DFT results

r2SCAN gives B<sub>2</sub>CaLaNi<sub>6</sub>Pd<sub>2</sub> [P6/mmm, No. 191] an interband ε2 (3 eV) of 14 and an interband ε2 (5 eV) of 6.6.
r2SCAN gives AgCu<sub>3</sub>Ti<sub>8</sub> [P4/mmm, No. 123] an interband ε2 (0.5 eV) of 58, an interband ε2 (0.75 eV) of 47, an interband ε2 (1 eV) of 34, an interband ε2 (1.25 eV) of 36, an interband ε2 (1.5 eV) of 31 and an interband ε2 (2 eV) of 29.
r2SCAN gives Ir<sub>6</sub>LaSi<sub>4</sub> [P-6m2, No. 187] an interband ε2 (0.5 eV) of 36, an interband ε2 (0.75 eV) of 28, an interband ε2 (1 eV) of 22, an interband ε2 (1.25 eV) of 22, an interband ε2 (1.5 eV) of 20 and an interband ε2 (2 eV) of 18.
r2SCAN gives Co<sub>4</sub>MgTi [F-43m, No. 216] an interband ε2 (0.5 eV) of 81, an interband ε2 (0.75 eV) of 78, an interband ε2 (1 eV) of 43, an interband ε2 (1.25 eV) of 48, an interband ε2 (1.5 eV) of 32 and an interband ε2 (2 eV) of 21.
r2SCAN predicts that GaSr<sub>2</sub>Zn<sub>3</sub> [Cm, No. 8] has an interband ε2 (3 eV) of 8.9 and an interband ε2 (5 eV) of 3.6.
r2SCAN predicts that gold [R-3m, No. 166] has an interband ε2 (0.5 eV) of 0.00, an interband ε2 (0.75 eV) of 0.00, an interband ε2 (1 eV) of 0.00, an interband ε2 (1.25 eV) of 0.00, an interband ε2 (1.5 eV) of 0.00 and an interband ε2 (2 eV) of 0.50.
r2SCAN gives Y2PtZn16 [R3m] an interband ε2 (0.5 eV) of 140, an interband ε2 (0.75 eV) of 69, an interband ε2 (1 eV) of 45, an interband ε2 (1.25 eV) of 32, an interband ε2 (1.5 eV) of 26 and an interband ε2 (2 eV) of 18.
r2SCAN gives Au<sub>2</sub>Ca<sub>3</sub>Ge<sub>4</sub>Pd<sub>2</sub> [Immm, No. 71] an interband ε2 (0.5 eV) of 44, an interband ε2 (0.75 eV) of 37, an interband ε2 (1 eV) of 29, an interband ε2 (1.25 eV) of 26, an interband ε2 (1.5 eV) of 18 and an interband ε2 (2 eV) of 9.2.
r2SCAN predicts that Bi<sub>2</sub>NbZr<sub>8</sub> [C2/m, No. 12] has an interband ε2 (0.5 eV) of 78, an interband ε2 (0.75 eV) of 59, an interband ε2 (1 eV) of 46, an interband ε2 (1.25 eV) of 39, an interband ε2 (1.5 eV) of 31 and an interband ε2 (2 eV) of 24.
r2SCAN gives InPd<sub>2</sub>Y<sub>2</sub> [Immm, No. 71] an interband ε2 (3 eV) of 6.6 and an interband ε2 (5 eV) of 8.5.
r2SCAN gives CuPd<sub>4</sub>W [Pmmm, No. 47] an interband ε2 (0.5 eV) of 46, an interband ε2 (0.75 eV) of 39, an interband ε2 (1 eV) of 46, an interband ε2 (1.25 eV) of 51, an interband ε2 (1.5 eV) of 40 and an interband ε2 (2 eV) of 30.
r2SCAN gives Sc6Mg2CN [Fm-3m] an interband ε2 (3 eV) of 16 and an interband ε2 (5 eV) of 7.1.
r2SCAN gives Ca<sub>6</sub>GaIn [I4/mmm, No. 139] an interband ε2 (0.5 eV) of 77, an interband ε2 (0.75 eV) of 47, an interband ε2 (1 eV) of 25, an interband ε2 (1.25 eV) of 17, an interband ε2 (1.5 eV) of 9.7 and an interband ε2 (2 eV) of 4.7.
r2SCAN gives SrOs2P2 [I4/mmm] an interband ε2 (3 eV) of 9.7 and an interband ε2 (5 eV) of 4.9.
r2SCAN predicts that Al<sub>3</sub>Ba<sub>2</sub>Zn<sub>2</sub> [C2/m, No. 12] has an interband ε2 (0.5 eV) of 46, an interband ε2 (0.75 eV) of 34, an interband ε2 (1 eV) of 26, an interband ε2 (1.25 eV) of 21, an interband ε2 (1.5 eV) of 16 and an interband ε2 (2 eV) of 13.
r2SCAN predicts that Al<sub>7</sub>Au<sub>4</sub>Mg<sub>3</sub> [C2/m, No. 12] has an interband ε2 (3 eV) of 13 and an interband ε2 (5 eV) of 3.5.
r2SCAN predicts that IrTi<sub>3</sub>Zr<sub>2</sub> [P6<sub>3</sub>/mmc, No. 194] has an interband ε2 (3 eV) of 18 and an interband ε2 (5 eV) of 12.
r2SCAN predicts that As<sub>2</sub>Ni<sub>2</sub>Sr [I4/mmm, No. 139] has an interband ε2 (0.5 eV) of 42, an interband ε2 (0.75 eV) of 44, an interband ε2 (1 eV) of 22, an interband ε2 (1.25 eV) of 12, an interband ε2 (1.5 eV) of 9.6 and an interband ε2 (2 eV) of 7.9.
r2SCAN gives AlFe<sub>3</sub>Rh<sub>4</sub> [Pmmm, No. 47] an interband ε2 (3 eV) of 23 and an interband ε2 (5 eV) of 6.5.
r2SCAN predicts that RhPd2Au [R-3m] has an interband ε2 (0.5 eV) of 98, an interband ε2 (0.75 eV) of 67, an interband ε2 (1 eV) of 45, an interband ε2 (1.25 eV) of 37, an interband ε2 (1.5 eV) of 32 and an interband ε2 (2 eV) of 22.
r2SCAN gives LaNi<sub>2</sub>P<sub>4</sub> [I4/mmm, No. 139] an interband ε2 (0.5 eV) of 6.7, an interband ε2 (0.75 eV) of 14, an interband ε2 (1 eV) of 22, an interband ε2 (1.25 eV) of 26, an interband ε2 (1.5 eV) of 19 and an interband ε2 (2 eV) of 17.
r2SCAN gives Mg<sub>2</sub>Sc<sub>2</sub>Zn [I4/mmm, No. 139] an interband ε2 (0.5 eV) of 58, an interband ε2 (0.75 eV) of 57, an interband ε2 (1 eV) of 44, an interband ε2 (1.25 eV) of 33, an interband ε2 (1.5 eV) of 28 and an interband ε2 (2 eV) of 17.
r2SCAN predicts that GeNSc<sub>3</sub> [P4/mbm, No. 127] has an interband ε2 (0.5 eV) of 22, an interband ε2 (0.75 eV) of 19, an interband ε2 (1 eV) of 22, an interband ε2 (1.25 eV) of 14, an interband ε2 (1.5 eV) of 13 and an interband ε2 (2 eV) of 9.2.
r2SCAN gives Cr<sub>2</sub>GaN [P6<sub>3</sub>/mmc, No. 194] an interband ε2 (3 eV) of 14 and an interband ε2 (5 eV) of 10.